Simulation summary

PdRu6Nb5 (Immm, #71) by DFT (r2SCAN) => average interband ε₂ between 800 and 2500 nm 42
Pb2InNpCl8 (P2/m) by r2SCAN+rVV10 => hole mass 3° off [101] 5.4 m₀, m_h* along [10−1] 47 m₀
SnIn4MnS8 (R3m, #160) by DFT (r2SCAN) => Bader volume averaged over Mn sites 11.4 Å^3, Bader volume averaged over In sites 16.5 Å^3, Bader volume averaged over Sn sites 21.9 Å^3, Bader volume averaged over S sites 27.9 Å^3
SrCs2Br4 (Cmce, #64) by r2SCAN+rVV10 => calculated E_g^dir 4.94 eV